Simulation summary

Crystal, Space group, Functional, Density [g/cm³], Energy above competing phases [meV/atom], Cohesive energy [eV/atom], States at Fermi level [per eV per atom]
LuMn23Co24, I4/mmm, DFT (r2SCAN), 8.45, 92, 4.10, 0.74